DFT results

We ran r2SCAN on wurtzite GaN with Ge on 18.8% of the cation sites and compensating vacancies on 6.25% of the cation sites (stress-free, one quasi-random Ga36Ge9N48 cell, lowest unconstrained path found for polarization reversal in 48 formula units) (remark: not checked against measurements) and found that its switching barrier is 89.4 meV per formula unit. When tetragonal (P42/nmc) ZrO2 with Y on 6.25% of the cation sites, Gd on 6.25% of the cation sites and compensating vacancies on 3.12% of the O sites (stress-free, one quasi-random Zr28Y2Gd2O62 cell) is calculated with HSE06 (remark: the same calculation in r2SCAN+rVV10 missed its lab check; the tetragonal cell is distorted, and is tetragonal only on average), the mean static permittivity (at fixed strain) is 32.8, the lowest principal static permittivity (at fixed strain) is 28.2, the middle principal static permittivity (at fixed strain) is 33.1 and the highest principal static permittivity (at fixed strain) is 37.2. When a regular arsenic-arsenic bond near the interface of Al2O3 with the arsenic-terminated (001) face of In0.5Ga0.5As (1.2 Å into the In0.5Ga0.5As from interface 2, the lower As-terminated (001) face of In0.5Ga0.5As against Al2O3, at a site bonded to 1 Al + 1 As + 1 Ga + 1 In, Fermi level at the VBM of In0.5Ga0.5As) is calculated with r2SCAN (remark: one site in one model; includes a wider rearrangement of the stack; not checked against measurements), the formation energy from the neutral site as built (charge +1) is 0.40 eV. When an O atom (bonded to 1 In, 2 Ga and 1 Zn at 1.87 to 2.23 Å) in a-InGaZnO4 (cooling rate 270 K/ps) (defect-free, quenched sample 5) is calculated with r2SCAN (remark: such values missed their lab check; a learned potential made the glass), the quadrupole coupling C_Q of ¹⁷O is 2.90 MHz and the field-gradient asymmetry η is 0.73. When an Er dopant on an In site in cubic indium sesquioxide (C2-symmetric In site, neutral, 1e20 defects/cm³) is calculated with PBEsol (partly with r2SCAN force constants) + T-matrix and Boltzmann transport (remark: the same calculation in r2SCAN missed its lab check), the reduction of the lattice thermal conductivity at 300 K is 4.5 % and the added thermal resistivity at 300 K is 3.7 m K/kW. When an F atom (in F5W; bonded to W, and to Zr of the surface; F-W 2.06 Å, F-surface Zr 2.19 Å) of reacted WF6 (split into F5W (on O and Zr) and F (on Zr)) on bare monoclinic-phase ZrO2 (-111) substrate (coverage 0.75 per nm²) is calculated with HSE06 ΔSCF on r2SCAN+rVV10 geometries (remark: not checked against measurements; other products may be lower), the core-level F 1s binding-energy shift (relative to F bonded to W in gaseous WF6) is -3.15 eV. When an O atom (bonded to 1 Ga and 3 Zn; 2.73 Å from the defect) at an O vacancy holding one H (charge -1; as H on metal; the missing O was bonded to 1 In and 2 Zn; nearest metals Zn at 1.6 Å, Zn at 1.9 Å, In at 2.0 Å, Zn at 3.0 Å and Zn at 3.1 Å) in amorphous In-Ga-Zn oxide (In:Ga:Zn = 1:1:2) is calculated with r2SCAN (remark: not checked against measurements; a learned potential made the glass; it may ionize in a larger cell; metals trap two of the electrons, and in HSE06 such forms are almost never as stable as charge +1; without the cell's charged background, about 0.2 eV higher per unit of positive charge; with the core hole its sign may differ), the initial-state O 1s binding-energy shift (relative to its element's mean in the defect-free film) is 0.39 eV and the initial-state O 1s binding-energy shift (relative to the same atom without the defect) is 0.04 eV. We ran r2SCAN+rVV10 on a surface Si atom (bonded to 3 O, and to O of the adsorbate; 0.5 Å below the adsorbate-free surface's top heavy atom) beside reacted atomic O (turned into OH (with H from the slab, on Si)) on α-cristobalite SiO2(101) with 4.9 Si-H per nm² (coverage 0.61 per nm²) (remark: other products may be lower) and found that its shortest bond length Si-O is 1.61 Å, its longest bond length Si-O is 1.62 Å and its bond length Si-O (to the adsorbate) is 1.62 Å. When gaseous CrO2H2⁺ (doublet, rearranged, cation of: dihydridodioxochromium) is calculated with ωB97X-D3(BJ), the lowest Hirshfeld spin population on one O atom is -0.15, the highest Hirshfeld spin population on one O atom is 0.05, the lowest Hirshfeld spin population on one H atom is -0.03 and the highest Hirshfeld spin population on one H atom is 0.00. When an O atom (bonded to C, and to Al of the surface) of intact adsorbed acetic acid on amorphous Al2O3 with 7.2 OH per nm² (coverage 0.90 per nm²) is calculated with PBEsol ΔSCF on r2SCAN+rVV10 geometries (remark: one small patch, and a learned potential made the glass; the surface is metastable, as it has a lower form), the core-level O 1s binding energy (from the vacuum level of the adsorbate-free surface, calibrated to one measured line) is 538.13 eV and the core-level O 1s binding-energy shift (relative to the substrate's own line) is 2.09 eV. We ran r2SCAN+rVV10 on Mg-doped polar orthorhombic ZrO2 (Pca2₁) with Mg on 3.12% of cation sites and charge-compensating vacancies on 1.56% of O sites (clamped to the polar phase's (001) plane at +2% biaxial strain, in its own lowest orientation, one quasi-random Zr31MgO63 cell) and found that its volume per cation site is 34.63 Å³ and its mean in-plane stress (positive if tensile) is 5.6 GPa. We ran r2SCAN+rVV10 on AlMe3 adsorbed on GaAs(100)-(2×2), ending in As-S pairs (coverage 0.78 per nm², intact) (remark: at best metastable, as a reacted form is lower in r2SCAN+rVV10) and found that its net Bader charge on the adsorbate is -0.01 e and its vacuum level shift on adsorption is 0.21 eV. When interstitial H next to interstitial O in monoclinic HfO2 in P21/c (charge 0, spin 1/2, about C1 symmetry, nucleus: O with 1 H at 0.97 Å and 3 Hf at 2.26 to 2.38 Å, part of the defect, 2.02 Å from the atom with the most spin) is calculated with HSE06 (remark: this charge is never the stable one), the isotropic ¹⁷O hyperfine coupling a is -77.5 MHz, the axial ¹⁷O hyperfine coupling b (A∥ = a + 2b) is -44.1 MHz, the quadrupole coupling eQVzz/h of ¹⁷O is 4.52 MHz, the field-gradient asymmetry η is 0.78, the net spin on the atom (in its Voronoi cell) is 0.244 electrons and the net s spin on the atom (in its PAW sphere) is 0.011 electrons. We ran PBEsol on a single Cu adatom on W(110) with Cr in a quarter of its top layer (remark: the added element's arrangement is assumed) and found that its distance to the nearest W atom (at the easiest hop's saddle) is 2.46 Å, its height above the clean surface's outermost atom (at the easiest hop's saddle) is 2.04 Å, its Bader charge (at the easiest hop's saddle) is -0.19 e and its magnitude of its Hirshfeld spin moment (at the easiest hop's saddle) is 0.00 μB. When an O atom (bonded to 1 In, 1 Ga and 1 Zn; 3.20 Å from the defect) at an O vacancy (charge 0; the missing O was bonded to 2 In, 1 Ga and 1 Zn; nearest metals Zn at 1.5 Å, In at 1.9 Å, Ga at 2.5 Å, In at 2.6 Å and Zn at 3.1 Å) in amorphous In-Ga-Zn-O (In:Ga:Zn = 2:1:2) is calculated with LAK on r2SCAN geometries (remark: such values missed their lab check; a learned potential made the glass; the sign means little, as η is near 1), the quadrupole coupling C_Q of ¹⁷O is -3.71 MHz. We ran optB88-vdW//rev-vdW-DF2 on OH adsorbed on O-precovered Mo(110) with 8.0 O atoms per nm² (1.12 nm² cell) (remark: the same calculation in rev-vdW-DF2 missed its lab check on clean surfaces) and found that its formation energy (against H2O(g) and H2(g)) is -1.23 eV and its change in adsorption energy from the clean surface (positive if weaker) is 0.24 eV. We ran PBEsol at r2SCAN's lattice on interstitial F next to a substitutional Ge impurity in c-elemental silicon (charge -1, C3v symmetry) (remark: may depend on the cell's size and k-points) and found that its bond length F-Si (at the defect) is 1.922 Å. We ran optB88-vdW//rev-vdW-DF2 on RuO(EtCp) adsorbed on Ru(10-11) (remark: the same calculation in rev-vdW-DF2 missed its lab check) and found that its formation energy (against Ru(s), CH4(g), H2O(g) and H2(g)) is 4.89 eV. We ran scalar-relativistic LDA on the isolated neutral Ti–Ge diatomic system (lowest electronic state found, classical scattering by the repulsive part of the potential, by centre-of-mass energy) (remark: not checked against measurements) and found that its momentum-transfer cross section (at 100 eV) is 3.64 Å², its momentum-transfer cross section (at 300 eV) is 2.20 Å², its momentum-transfer cross section (at 1000 eV) is 1.11 Å² and its momentum-transfer cross section (at 3000 eV) is 0.564 Å². When an O atom (bonded to 2 In and 2 Zn; 3.97 Å from the defect) at interstitial H (charge +1; as a hydroxyl; nearest metals Zn at 2.4 Å, Zn at 2.5 Å, Zn at 2.5 Å, Zn at 2.5 Å and In at 2.6 Å) in amorphous InZnO_x (In/Zn = 1/3) is calculated with LAK on r2SCAN geometries (remark: such values missed their lab check; a learned potential made the glass), the quadrupole coupling C_Q of ¹⁷O is -1.40 MHz. We ran r2SCAN+rVV10 on Hf-substituted Al0.75Sc0.25N in the zinc blende structure, 6.25% of cation sites, charge-balanced by empty cation sites (2.08% of cation sites) (stress-free, one quasi-random Al32Sc12Hf3N48 cell) and found that its volume per cation site is 23.28 Å³. When GaPt3 in I4/mcm (r2SCAN structure) is calculated with r2SCAN + SOC (remark: the lattice has imaginary phonons at 295 K in one or more functionals), the ballistic conductance per area (across the (001) plane) is 0.475 ×10¹⁵ S/m², the ballistic conductance per area (across the (100) plane) is 0.547 ×10¹⁵ S/m², the ballistic conductance per area (across the (110) plane) is 0.573 ×10¹⁵ S/m², the ballistic conductance per area (across the (101) plane) is 0.540 ×10¹⁵ S/m² and the ballistic conductance per area (across the (111) plane) is 0.562 ×10¹⁵ S/m². We ran LAK on r2SCAN geometries on an O atom (bonded to 1 In and 2 Ga; 2.76 Å from the defect) at interstitial H (charge -1; as a hydroxyl; nearest metals Ga at 2.5 Å, Ga at 2.5 Å, In at 2.5 Å, In at 2.6 Å and In at 2.7 Å) in amorphous In-Ga oxide (In:Ga = 3:1) (remark: such values missed their lab check; a learned potential made the glass; metals trap two of the electrons, and in HSE06 such forms are almost never as stable as charge +1) and found that its quadrupole coupling C_Q of ¹⁷O is 5.40 MHz. We ran HSE06+D3(BJ)//r2SCAN+rVV10 on Mg_2 cluster on monolayer WSe2 (lowest form found, unreacted with the surface) (remark: the same calculation in r2SCAN+rVV10 missed its lab check; the program warned about an electronic state) and found that its binding energy per atom against isolated adatoms (positive if bound) is 0.15 eV and its energy to detach one atom as an isolated adatom is 0.31 eV. When the gas-phase ion-pair formation e⁻ + SiH2(OEt) → SiH(OEt)⁺ + H⁻ + e⁻ is calculated with CCSD(T)//ωB97X-D3(BJ) (remark: not checked against measurements), the thermochemical threshold energy at 0 K is 9.91 eV. When a Ni dopant on a Si site in zinc-blende carborundum (charge +2, no free-carrier scattering) is calculated with PBEsol (partly with r2SCAN force constants) + T-matrix and Boltzmann transport (remark: the same calculation in r2SCAN missed its lab check on dopants that give free carriers; the defect's scattering is probably a little low; may not be converged in the phonon mesh; from a small supercell, whose images affect the defect strongly), the threshold defect concentration (lowering the lattice thermal conductivity at 300 K by 10%) is 4.3e+18 cm⁻³ and the threshold defect concentration (lowering the lattice thermal conductivity at 300 K by 50%) is 8.3e+19 cm⁻³. When pseudomorphic iridium on titanium (0001) (3 monolayers) is calculated with r2SCAN+rVV10 (remark: the slab's magnetism may be an artefact), the work function is 5.51 eV, the shortest distance from the first layer to substrate Ti is 2.63 Å, the magnitude of the top layer's Hirshfeld spin moment per atom is 0.35 μB and the top layer's d-band centre relative to the Fermi level is -1.93 eV. We ran DD-PBE0 on interstitial hydrogen in amorphous indium gallium zinc oxide (In:Ga:Zn = 3:1:1) (168-atom sample no. 5, Fermi level at the conduction band minimum, against ½H2) (remark: a learned potential made the glass; not checked against measurements; includes a lasting rearrangement of the glass) and found that its formation energy at the most stable site (charge -1, as a hydroxyl beside two trapped electrons) is -0.42 eV. When C54 titanium disilicide in Fddd is calculated with rev-vdW-DF2, the shortest Si-Si distance is 2.533 Å, the shortest Si-Ti distance is 2.552 Å and the shortest Ti-Ti distance is 3.205 Å. When a CuInP2S6-type monolayer of CuInP2S6 (relaxed from a polar start, dipole pointing up) is calculated with PBEsol with spin-orbit coupling (remark: not checked against measurements; another form is lower than the polar one), the valence band maximum relative to the vacuum above (at Γ) is -5.797 eV and the conduction band minimum relative to the vacuum above (at Γ) is -4.097 eV. When the gas-phase dipolar dissociation e⁻ + CoCl2(C2H4) → CoCl2⁻ + C2H4⁺ + e⁻ is calculated with r2SCAN-D4//ωB97X-D3(BJ) (remark: not checked against measurements), the thermochemical threshold energy at 0 K is 8.31 eV. When a short-circuited Pd(111)/Hf0.5Zr0.5O2(001)/Pd(111) capacitor with a polar Pca2_1 film (8 cation planes thick, ordered alloy, fcc Pd strained to fit the film, abrupt single-domain model, polarization counted from cubic fluorite) is calculated with r2SCAN+rVV10 (remark: not checked against measurements; the electrode is strained by up to 5.4%), the out-of-plane zero-field polarization of the structure in the film's middle (counted from cubic fluorite) is 60.7 μC/cm², the electric displacement field in the film's middle is 61.5 μC/cm² and the out-of-plane strain in the film's middle (relative to the bulk at the same in-plane lattice) is -0.3 %.